| crystal | system | theory | remark | result |
|---|---|---|---|---|
| methyl-terminated amorphous SiO₂ with residual OH (2.8 Si-CH₃ and 1.4 OH per nm²), a model of SiOCH | TiCl4 adsorbed, surface cell area 1.45 nm² | rev-vdW-DF2//r2SCAN+rVV10 | not checked against measurements; one patch of a glass that a learned potential made; the slab may have a lower form | energy of molecular adsorption, with negative values meaning bound -0.43 eV |
| orthorhombic germanium monoselenide | H_{Se} defect | DD-RSH-CAM | this method missed its lab check | max. stable charge state q 1 e; lowest value of q among the stable charge states -1 e |
| β-Si₃N₄(0001) slab terminated by 6.0 NH₂ and 6.0 NH per square nanometer of surface | surface N atom (bonded to H and Si, and to Hf of the adsorbate; accepting an H bond from N; 0.1 Å above the adsorbate-free surface's top heavy atom) beside the adsorbed product of the step N-Hf(NEtMe)3* + N2H4 → N-Hf(NEtMe)2(NHNH2)* + HNEtMe (earlier: Hf(NEtMe)4 binds at N-H and loses NEtMe as HNEtMe), coverage 0.67 × 10¹⁴ cm⁻² | r2SCAN+rVV10 | the product may have lower forms | N-H bond distance 1.01 Å; N-Si bond distance 1.70 Å; d(N–Hf_ads) 2.11 Å; H···acceptor distance of the hydrogen bond accepted from N 2.26 Å |
| clean (110) surface of tungsten | surface W atom (bonded to 10 W, and to 2 C of the adsorbate; level with the adsorbate-free surface's top heavy atom) beside the adsorbed product of the step W(CO)6 → W(CO)5* + CO*, coverage 0.88 × 10¹⁴ cm⁻² | r2SCAN ΔSCF on r2SCAN+rVV10 geometries | its lab check passed, but had no case like this; the product may have lower forms | W 4f7/2 binding energy (referenced to the Fermi level, calibrated to one measured line) 31.04 eV; W 4f7/2 relative binding energy (substrate line set to zero) -0.35 eV; initial-state part of BE(W 4f7/2) − BE(substrate W 4f7/2) -0.26 eV; final-state (screening) contribution to the W 4f7/2 binding energy shift from the substrate line -0.09 eV |
| amorphous HfO2 with 6.7 OH per nm² | inhibitor layer of pyrrole (bound by pyrrole + OH* → C4H4N* + H2O), 1.19 nm² cell | HSE06-D3(BJ)//r2SCAN+rVV10 | r2SCAN+rVV10 missed its lab check on layers' densities and losses; one patch of a glass that a learned potential made; the full layer is unfavourable at 200 °C and 100 Pa | reaction energy per newly adsorbed molecule as the surface density rises from 2.5 to 3.3 molecules/nm² 0.41 eV; reaction energy per newly adsorbed molecule as the surface density rises from 3.3 to 4.2 molecules/nm² 1.12 eV |
| cleavage of the In–O bond by H₃PO₄ in water for the In(OH)₂(H₂O)-OIn(OH)₂(H₂O) cluster model of In₂O₃ | 3 extra explicit H2O, [etchant] = 1 M, incoming ligand coordinates to the metal first | ωB97M-V/C-PCM//B3LYP-D4 | this method missed its lab check; the change with temperature is unreliable; the metal has fewer neighbors than in many solids, so may react far more easily than its film; the metal may hold too few waters; ωB97M-V's barriers on metals are below measured ones; forms with a further bridge, which can be much lower, were left out | per-bond log10 TST rate (rate in s⁻¹) for 1 M etchant at T = 80 °C 5.9; per-bond log10 TST rate (rate in s⁻¹) for 1 M etchant at T = 160 °C 7.2 |
| isolated Sr⁰–La⁰ atom pair | lowest electronic state found, interaction energy divided by the bare nuclear Coulomb repulsion | scalar-relativistic r2SCAN | not checked against measurements | ratio of the interatomic potential to the unscreened nuclear Coulomb repulsion at 0.8 Å 0.0158; ratio of the interatomic potential to the unscreened nuclear Coulomb repulsion at 0.9 Å 0.0114; ratio of the interatomic potential to the unscreened nuclear Coulomb repulsion at 1 Å 0.00851 |
| the gas-phase oxidative addition IrH(CO)3 + SiH4 → IrH2(SiH3)(CO)3 | - | ωB97X-D3(BJ) | - | S(products) − S(reactants) at 298 K and 1 bar -147.4 J/(mol K); ΣZPE(products) − ΣZPE(reactants) 11.0 kJ mol⁻¹ |